Simulation summary

An H atom (neighbours Zn at 1.61 Å (which has 3 O), Zn at 1.64 Å (3 O); nearest O at 2.50 and 2.71 Å) at interstitial H (charge -1; as H on metal; nearest metals Zn at 1.6 Å, Zn at 1.6 Å, In at 2.9 Å, In at 2.9 Å and In at 3.2 Å) in amorphous In-Zn oxide (In:Zn = 1:1) was studied in LAK on r2SCAN geometries (remark: such values missed their lab check, which had only other elements; a learned potential made the glass; usually not the lowest form at this charge; includes a lasting rearrangement of the glass), where its quadrupole coupling C_Q of ²H equals 0.065 MHz and its field-gradient asymmetry η equals 0.58.
Within RPBE//r2SCAN+rVV10, the reaction O-H* + O-Al(OMe)2* → (O)2Al(OMe)* + MeOH (later ligand exchange; following O-H* + Al(OMe)3 → O-Al(OMe)2* + MeOH; the grafted Al is bonded to one O and two OH of the surface) on hydroxylated α-Al2O3 (0001) with a bridging OH density of 15.3 nm⁻² (lateral cell size 1.37 nm²) (remark: not checked against measurements) is found to have a reaction energy (to the separated products) of -0.12 eV, a reaction energy (to the adsorbed products, before desorption) of -0.31 eV and a desorption energy of the gaseous product of 0.19 eV.
indium(III) oxide [Ia-3] (bixbyite (Ia-3), shear system (011)[1-11] with the other five stress components relaxed) was studied in DFT-PBEsol (remark: the same calculation in r2SCAN missed its lab check; earlier instabilities weren't tested), where its ideal shear strength (first peak of the true stress) equals 11.9 GPa.
anatase TiO2 with 1 Zn for Ti and 2 Sb for Ti in 16 formula units (lowest arrangement found, stress-free) was studied in DFT-PBEsol (remark: the same calculation in r2SCAN+rVV10 missed its lab check; the rutile cell can't hold a distortion that may lower it; these methods wrongly put other TiO2 phases below rutile), where its energy relative to the rutile phase equals -7.1 meV per formula unit.
Within LAK with a full core hole on r2SCAN geometries, an O atom (neighbours Ga at 1.80 Å (which has 4 O), Ga at 1.81 Å (4 O); 1.99 Å from the defect) at an O vacancy (charge 0; the missing O was bonded to 2 In and 1 Ga; nearest metals In at 1.7 Å, In at 1.7 Å, Ga at 2.6 Å, Ga at 3.1 Å and Ga at 3.3 Å) in amorphous ternary oxide containing indium and gallium in a mole ratio of 2 to 1 (broadening = 1 eV, energy calibrated to expt. ZnO peak) (remark: not checked against measurements; a learned potential made the glass; it may ionize in a larger cell) is found to have a peak cross-section of the O K-edge absorption (1st of 2 peaks) of 1.02 Mb and a peak cross-section of the O K-edge absorption (2nd of 2 peaks) of 0.46 Mb.
the gas-phase insertion pathway from AlF3 + SiHCl to Al(SiHClF)F2 was studied in ωB97X-D3(BJ), where its Hirshfeld charge on the Al in the product equals 0.64 e and its Hirshfeld charge on the Si in the product equals 0.31 e.
Within r2SCAN ΔSCF on r2SCAN+rVV10 geometries, a C atom (in C2H6GaO; bonded to 3 H and C) of the adsorbed product of the step O-GaEt2* + H2O → O-GaEt(OH)* + C2H6 (earlier: GaEt3 binds at O-H and loses Et as C2H6) on hydroxyl-covered monoclinic HfO2(-111) with OH densities of 2.3 nm⁻² (terminal) and 2.3 nm⁻² (bridging) (adsorption density 0.76 nm⁻²) (remark: its lab check passed, but had no case like this; the product may have lower forms) is found to have a core-level C 1s binding energy (from the vacuum level of the adsorbate-free surface, calibrated to one measured line) of 290.15 eV.
A Ge atom (bonded to 3 Si at 2.39 to 2.48 Å; 2.0 Å from the defect's centre; 7.8 Å into the Si0.5Ge0.5 from the other interface) at a Si vacancy (charge -2; 7.7 Å into the Si0.5Ge0.5 from the interface) in a stack of epi-Si0.5Ge0.5 on (001) Si with no strain relaxation was studied in PBEsol ΔSCF on HSE06 geometries (remark: atoms' shifts narrowly missed their lab check; one small model of the interface; not converged with the cell's size), where its core-level Ge 2p binding-energy shift (relative to the mean line inside the Si0.5Ge0.5 without the defect) equals -0.89 eV, its initial-state part of the Ge 2p shift (relative to the mean line inside the Si0.5Ge0.5 without the defect) equals -0.70 eV and its final-state (screening) part of the Ge 2p shift (relative to the mean line inside the Si0.5Ge0.5 without the defect) equals -0.19 eV.